We ran DFT-r2SCAN on Al3HfMn8 (space group P3m1, no. 156) (remark: doubtful) and found that its cell parameter a is 4.962 Å and its c-axis lattice parameter is 7.842 Å.
We ran rev-vdW-DF2 on CaCo2GeSi (space group I4mm, no. 107) and found that its average DOS within approximately ±0.4 eV of the Fermi level is 0.532 states/eV per atom.